Calculated properties

* Th2HfO6 (P2/c): DFT (r2SCAN) volume 13.9 Å³/atom
* Rh2ZrO5 (P-1): DFT (r2SCAN) volume 11.6 Å³/atom